First-principles data

Calculations on a (100) slab of tetragonal YbAu2Si2 in I4/mmm, tetragonal (film thickness 10.6 Å) with hybrid DFT (HSE06) yield a WF of 4.43 eV.
With hybrid DFT (HSE06), we obtain for a (110) slab of tetragonal CaTi2Ir3 in P4/mmm, tetragonal (film thickness 8.6 Å) a D(E) averaged from about 0.2 eV below to about 0.2 eV above EF of 0.522 states/eV per atom.
Calculations on a (11-20) slab of rhombohedral CdHgZn3Te5 in R3m, rhombohedral (film thickness 8.8 Å) with DFT-PBEsol yield a surface energy per unit area of 0.25 J m⁻².
With DFT-PBEsol, we obtain for neutral interstitial Li (Li_i) in orthorhombic Sn3GeO8 in Immm, orthorhombic (24 atoms per supercell) a computed largest spacing between adjacent energy levels near the Fermi level of 1.020 eV and a computed HOMO-LUMO gap of 0.000 eV.
With vdW-DF-C09, we obtain for a sheet of GaTeSiAs in P3m1 (1 layer) (remark: doubtful: it includes the strain energy of another functional's geometry) a formation energy of -0.03 eV per atom.
With DFT-PBEsol, we obtain for monoclinic V2MnSn2Si4 in C2, monoclinic a D(E) averaged from about 0.4 eV below to about 0.4 eV above EF of 0.438 states/eV per atom, a DOS spin polarization near EF of -26.15 % and a highest spin magnetic moment among all atomic sites of 1.070 μ_B.
Calculations on a (100) slab of tetragonal WCo2Ni in I-4m2, tetragonal (film thickness 7.1 Å) with DFT-PBEsol yield a surface energy per unit area of 3.33 J m⁻².
With r²SCAN+SOC, we obtain for a (11-20) slab of hexagonal ScTiSnN in P6_3mc, hexagonal (film thickness 7.9 Å) a D(E) averaged from about 0.2 eV below to about 0.2 eV above EF of 0.569 states/eV per atom.